First-principles data

calcium tellurate (CaTeO4) [#60] by HSE06 → theoretical E_g 4.44 eV
CdSnAsP [#24] by G0W0 with spin-orbit coupling → theoretical E_g 0.63 eV
indium gallium arsenide (In7GaAs8) [#216] by HSE06+D3 → theoretical E_g 0.59 eV
gallium bismuth phosphide (Ga2BiP) [#122] by HSE06 → theoretical E_g 0.44 eV
COF2 [P-421m] by HSE06 → theoretical E_g 8.74 eV
NaCa7(O2)8 [#1] by r2SCAN0 → theoretical E_g 2.82 eV
MgZnSeS [#33] by r2SCAN+rVV10 → theoretical E_g 2.99 eV
strontium magnesium oxide (SrMg3O4) [#221] by HSE06 → theoretical E_g 3.75 eV